When Fr4HfTe4 [I-42m, tetragonal] is calculated with HSE06, the mean electron mass is 0.39 electron masses. We ran PBEsol+DMFT on Ti3Ga2 [C2/m, monoclinic] and found that its calculated band gap is 0.00 eV. When PtNi2Cu5 [I4/mmm, tetragonal] is calculated with r2SCAN, the lowest optical phonon at the zone centre (negative if imaginary) is 106.8 cm⁻¹. When Pb at the Bi position in ullmannite-type IrBiS (site fraction 1/16) is calculated with r2SCAN, the lattice constant a is 6.183 Å, the mean distance from the doped site to its 4 nearest neighbours is 2.707 Å and the change in volume per atom is -0.105 %. When the (0 1 0) surface of AgCuSnTe3 [P21/m, monoclinic] (t_film = 4.3 Å) is calculated with HSE06 (remark: doubtful: this k-mesh is coarse for a metal), the electron affinity is 4.41 eV. When the (010) surface of Hf2Mo3Si4 [P21/c] (10.0 Å film) is calculated with HSE06, the density of states within about 0.2 eV of the Fermi level is 0.338 states/eV per atom. We ran HSEsol on a (110) thin film of Au2Al (approximately 8 Å thick, with Mg on the outermost Al sites) (remark: doubtful) and found that its work function is 4.26 eV. When the (10-10) surface of NbW2 [P-3m1, trigonal] (t_film = 15.6 Å) is calculated with rev-vdW-DF2, the density of states within about 0.2 eV of the Fermi level is 0.692 states/eV per atom.